DFT results

According to r2SCAN, Zr2MnFe3 (space group No. 194) has a plasma energy ħω_p of 2.52 eV, a root-mean-square Fermi velocity of 3.17 ×10⁵ m/s, a resistivity–mean free path product (ρλ) of 26.2 ×10⁻¹⁶ Ω m², a minimum unscreened plasma frequency of 2.39 eV, a largest principal plasma frequency of 2.75 eV and a figure of merit ρλ along the optimal transport axis of 20.4 ×10⁻¹⁶ Ω m².

According to r2SCAN, La3NiRh6Pt2 (space group No. 166) has a plasma energy ħω_p of 2.98 eV, a root-mean-square Fermi velocity of 3.43 ×10⁵ m/s, a resistivity–mean free path product (ρλ) of 19.9 ×10⁻¹⁶ Ω m², a minimum unscreened plasma frequency of 2.68 eV, a largest principal plasma frequency of 3.12 eV and a figure of merit ρλ along the optimal transport axis of 18.9 ×10⁻¹⁶ Ω m².

At the r2SCAN level, Pd3PtIn (space group No. 2) shows a plasma energy ħω_p of 4.22 eV, a root-mean-square Fermi velocity of 4.81 ×10⁵ m/s, a resistivity–mean free path product (ρλ) of 14.7 ×10⁻¹⁶ Ω m², a minimum unscreened plasma frequency of 3.87 eV, a largest principal plasma frequency of 4.80 eV and a figure of merit ρλ along the optimal transport axis of 12.1 ×10⁻¹⁶ Ω m².

At the r2SCAN level, CaNiCuGa (space group No. 160) shows a plasma energy ħω_p of 5.93 eV, a root-mean-square Fermi velocity of 7.31 ×10⁵ m/s, a resistivity–mean free path product (ρλ) of 10.8 ×10⁻¹⁶ Ω m², a minimum unscreened plasma frequency of 3.31 eV, a largest principal plasma frequency of 6.87 eV and a figure of merit ρλ along the optimal transport axis of 8.25 ×10⁻¹⁶ Ω m².

According to r2SCAN, ZrNi4In (space group No. 216) has a plasma energy ħω_p of 3.13 eV, a root-mean-square Fermi velocity of 2.55 ×10⁵ m/s, a resistivity–mean free path product (ρλ) of 14.0 ×10⁻¹⁶ Ω m² and a degree of spin polarization of the current of 13 %.

At the r2SCAN level, Ce2PO2 (space group No. 164) shows a plasma energy ħω_p of 0.52 eV, a root-mean-square Fermi velocity of 0.42 ×10⁵ m/s, a resistivity–mean free path product (ρλ) of 79.1 ×10⁻¹⁶ Ω m², a minimum unscreened plasma frequency of 0.05 eV, a largest principal plasma frequency of 0.64 eV and a figure of merit ρλ along the optimal transport axis of 52.9 ×10⁻¹⁶ Ω m².

According to r2SCAN, La2MgGaN (space group No. 123) has a plasma energy ħω_p of 2.26 eV, a root-mean-square Fermi velocity of 4.12 ×10⁵ m/s, a resistivity–mean free path product (ρλ) of 41.6 ×10⁻¹⁶ Ω m², a minimum unscreened plasma frequency of 2.09 eV, a largest principal plasma frequency of 2.56 eV and a figure of merit ρλ along the optimal transport axis of 34.7 ×10⁻¹⁶ Ω m².

According to r2SCAN, Zr4Ge2CN (space group No. 164) has a plasma energy ħω_p of 4.98 eV, a root-mean-square Fermi velocity of 6.35 ×10⁵ m/s, a resistivity–mean free path product (ρλ) of 13.2 ×10⁻¹⁶ Ω m², a minimum unscreened plasma frequency of 3.63 eV, a largest principal plasma frequency of 5.53 eV and a figure of merit ρλ along the optimal transport axis of 11.0 ×10⁻¹⁶ Ω m².

At the r2SCAN level, TiFeRhPt (space group No. 119) shows a plasma energy ħω_p of 4.92 eV, a root-mean-square Fermi velocity of 4.47 ×10⁵ m/s, a resistivity–mean free path product (ρλ) of 10.5 ×10⁻¹⁶ Ω m², a minimum unscreened plasma frequency of 4.63 eV, a largest principal plasma frequency of 5.46 eV and a figure of merit ρλ along the optimal transport axis of 9.18 ×10⁻¹⁶ Ω m².

At the r2SCAN level, Sc3Se2S2 (space group No. 12) shows a plasma energy ħω_p of 3.05 eV, a root-mean-square Fermi velocity of 4.65 ×10⁵ m/s, a resistivity–mean free path product (ρλ) of 25.6 ×10⁻¹⁶ Ω m², a minimum unscreened plasma frequency of 2.78 eV, a largest principal plasma frequency of 3.29 eV and a figure of merit ρλ along the optimal transport axis of 20.9 ×10⁻¹⁶ Ω m².

At the r2SCAN level, La3Ru2Zn9 (space group No. 71) shows a plasma energy ħω_p of 3.16 eV, a root-mean-square Fermi velocity of 3.45 ×10⁵ m/s, a resistivity–mean free path product (ρλ) of 18.9 ×10⁻¹⁶ Ω m², a minimum unscreened plasma frequency of 2.91 eV, a largest principal plasma frequency of 3.50 eV and a figure of merit ρλ along the optimal transport axis of 15.2 ×10⁻¹⁶ Ω m².

At the r2SCAN level, Pd2PtAu2 (space group No. 166) shows a plasma energy ħω_p of 5.16 eV, a root-mean-square Fermi velocity of 4.42 ×10⁵ m/s, a resistivity–mean free path product (ρλ) of 9.42 ×10⁻¹⁶ Ω m², a minimum unscreened plasma frequency of 3.81 eV, a largest principal plasma frequency of 5.72 eV and a figure of merit ρλ along the optimal transport axis of 7.68 ×10⁻¹⁶ Ω m².

According to r2SCAN, KSn2 (space group P63/mmc) has a plasma energy ħω_p of 5.05 eV, a root-mean-square Fermi velocity of 8.57 ×10⁵ m/s, a resistivity–mean free path product (ρλ) of 17.0 ×10⁻¹⁶ Ω m², a minimum unscreened plasma frequency of 4.61 eV, a largest principal plasma frequency of 5.26 eV and a figure of merit ρλ along the optimal transport axis of 16.2 ×10⁻¹⁶ Ω m².

According to r2SCAN, SrIn (space group No. 43) has a plasma energy ħω_p of 0.91 eV, a root-mean-square Fermi velocity of 2.51 ×10⁵ m/s, a resistivity–mean free path product (ρλ) of 161 ×10⁻¹⁶ Ω m², a minimum unscreened plasma frequency of 0.68 eV, a largest principal plasma frequency of 1.13 eV and a figure of merit ρλ along the optimal transport axis of 107 ×10⁻¹⁶ Ω m².

According to r2SCAN, NiSiAsO (space group No. 129) has a plasma energy ħω_p of 3.87 eV, a root-mean-square Fermi velocity of 4.02 ×10⁵ m/s, a resistivity–mean free path product (ρλ) of 14.5 ×10⁻¹⁶ Ω m², a minimum unscreened plasma frequency of 1.95 eV, a largest principal plasma frequency of 4.53 eV and a figure of merit ρλ along the optimal transport axis of 11.2 ×10⁻¹⁶ Ω m².

At the r2SCAN level, MgZr3N (space group No. 63) shows a plasma energy ħω_p of 2.89 eV, a root-mean-square Fermi velocity of 3.63 ×10⁵ m/s, a resistivity–mean free path product (ρλ) of 22.6 ×10⁻¹⁶ Ω m², a minimum unscreened plasma frequency of 1.84 eV, a largest principal plasma frequency of 4.02 eV and a figure of merit ρλ along the optimal transport axis of 12.4 ×10⁻¹⁶ Ω m².

According to r2SCAN, CaCu2GeSi (space group I4mm) has a plasma energy ħω_p of 5.94 eV, a root-mean-square Fermi velocity of 8.78 ×10⁵ m/s, a resistivity–mean free path product (ρλ) of 12.4 ×10⁻¹⁶ Ω m², a minimum unscreened plasma frequency of 5.50 eV, a largest principal plasma frequency of 6.75 eV and a figure of merit ρλ along the optimal transport axis of 9.81 ×10⁻¹⁶ Ω m².

At the r²SCAN+rVV10 level, CuCoMnTe3 (space group No. 11) shows a plasma energy ħω_p of 2.27 eV, a root-mean-square Fermi velocity of 3.88 ×10⁵ m/s, a resistivity–mean free path product (ρλ) of 40.8 ×10⁻¹⁶ Ω m², a minimum unscreened plasma frequency of 0.85 eV, a largest principal plasma frequency of 3.49 eV and a figure of merit ρλ along the optimal transport axis of 18.8 ×10⁻¹⁶ Ω m².

According to r2SCAN, Au3In2Sn (space group No. 71) has a plasma energy ħω_p of 8.52 eV, a root-mean-square Fermi velocity of 13.1 ×10⁵ m/s, a resistivity–mean free path product (ρλ) of 9.20 ×10⁻¹⁶ Ω m², a minimum unscreened plasma frequency of 8.29 eV, a largest principal plasma frequency of 8.70 eV and a figure of merit ρλ along the optimal transport axis of 8.81 ×10⁻¹⁶ Ω m².

At the r2SCAN level, Zr4Bi2Sb (space group No. 122) shows a plasma energy ħω_p of 2.20 eV, a root-mean-square Fermi velocity of 2.74 ×10⁵ m/s, a resistivity–mean free path product (ρλ) of 29.4 ×10⁻¹⁶ Ω m², a minimum unscreened plasma frequency of 2.05 eV, a largest principal plasma frequency of 2.49 eV and a figure of merit ρλ along the optimal transport axis of 23.5 ×10⁻¹⁶ Ω m².

At the r2SCAN level, YCu2Ga3 (space group P6/mmm) shows a plasma energy ħω_p of 5.09 eV, a root-mean-square Fermi velocity of 7.99 ×10⁵ m/s, a resistivity–mean free path product (ρλ) of 15.6 ×10⁻¹⁶ Ω m², a minimum unscreened plasma frequency of 4.89 eV, a largest principal plasma frequency of 5.19 eV and a figure of merit ρλ along the optimal transport axis of 14.9 ×10⁻¹⁶ Ω m².

At the r2SCAN level, Nb2Au (space group No. 129) shows a plasma energy ħω_p of 4.53 eV, a root-mean-square Fermi velocity of 4.32 ×10⁵ m/s, a resistivity–mean free path product (ρλ) of 11.4 ×10⁻¹⁶ Ω m², a minimum unscreened plasma frequency of 4.51 eV, a largest principal plasma frequency of 4.57 eV and a figure of merit ρλ along the optimal transport axis of 10.8 ×10⁻¹⁶ Ω m².

At the r2SCAN level, PdAu2Zn6 (space group No. 12) shows a plasma energy ħω_p of 6.84 eV, a root-mean-square Fermi velocity of 11.6 ×10⁵ m/s, a resistivity–mean free path product (ρλ) of 12.6 ×10⁻¹⁶ Ω m², a minimum unscreened plasma frequency of 5.76 eV, a largest principal plasma frequency of 7.53 eV and a figure of merit ρλ along the optimal transport axis of 10.5 ×10⁻¹⁶ Ω m².

According to r2SCAN, Sr2Ir5Si4 (space group Fmmm) has a plasma energy ħω_p of 4.07 eV, a root-mean-square Fermi velocity of 5.30 ×10⁵ m/s, a resistivity–mean free path product (ρλ) of 18.2 ×10⁻¹⁶ Ω m², a minimum unscreened plasma frequency of 2.08 eV, a largest principal plasma frequency of 6.00 eV and a figure of merit ρλ along the optimal transport axis of 9.86 ×10⁻¹⁶ Ω m².